| crystal | space group | functional | diffusion Monte Carlo cohesive energy [eV atom⁻¹] |
|---|---|---|---|
| rhombohedral ScYO3 | R3c | diffusion Monte Carlo on cohesion (with LDA's fixed nodes) | 7.20 |